DFT results

Compound; Symmetry; Case; Method; Result
Ba3FeRuO8; R3m; -; PBEsol+DMFT; "largest lasting moment of a d shell in the paramagnet 3.618 μB; largest instantaneous moment of a d shell 3.791 μB"
3R beta-CuCNS; R3m; Mn substituting for Cu, 1 in 8; PBEsol+DMFT; "largest lasting moment of a d shell in the paramagnet 3.748 μB; largest instantaneous moment of a d shell 3.806 μB"
(100)-oriented BaMn₂Ge₂ surface; I4/mmm; 8.1 Å thick layer; PBEsol+DMFT; "largest lasting moment of a d shell in the paramagnet 2.888 μB; largest instantaneous moment of a d shell 3.178 μB"
(110)-oriented TiIrPdCu surface; F4̄3m; 4.3 Å thick layer; PBEsol+DMFT; "largest lasting moment of a d shell in the paramagnet 0.121 μB; largest instantaneous moment of a d shell 1.548 μB; mass enhancement of the quasiparticles 1.078"
(001)-oriented Co₂Ag₂Cu₃ surface; C2/m; 11.8 Å thick layer; PBEsol+DMFT; "largest lasting moment of a d shell in the paramagnet 1.252 μB; largest instantaneous moment of a d shell 1.712 μB; mass enhancement of the quasiparticles 3.985"
(110)-oriented Cs₂RbFeF₆ surface; Fm3̄m; 9.7 Å thick layer; PBEsol+DMFT; "largest lasting moment of a d shell in the paramagnet 4.816 μB; largest instantaneous moment of a d shell 4.833 μB"
TiCo₄Al₅; P4/mmm; gallium-for-cobalt substitution (GaCo) (site 2 of 2), substituted fraction x = 1/16; PBEsol+DMFT; "largest lasting moment of a d shell in the paramagnet 0.320 μB; largest instantaneous moment of a d shell 1.663 μB"
Sc₆IrCo₅; Cmmm; -; PBEsol+DMFT; "largest lasting moment of a d shell in the paramagnet 0.277 μB; largest instantaneous moment of a d shell 1.442 μB; mass enhancement of the quasiparticles 1.528"
SrFe₂P₄; I4/mmm; -; PBEsol+DMFT; "largest lasting moment of a d shell in the paramagnet 0.200 μB; largest instantaneous moment of a d shell 1.654 μB"
NbO2; P21/c; (001) surface, 7.6 Å film; PBEsol+DMFT; "largest lasting moment of a d shell in the paramagnet 0.287 μB; largest instantaneous moment of a d shell 1.464 μB; mass enhancement of the quasiparticles 1.332"
(112̄0)-oriented Rb₂RhF₆ surface; P3̄m1; 8.8 Å thick layer; PBEsol+DMFT; "largest lasting moment of a d shell in the paramagnet 0.901 μB; largest instantaneous moment of a d shell 1.355 μB; mass enhancement of the quasiparticles 1.001"
CoNiCu₂; P6̄m2; -; PBEsol+DMFT; "largest lasting moment of a d shell in the paramagnet 1.050 μB; largest instantaneous moment of a d shell 1.665 μB"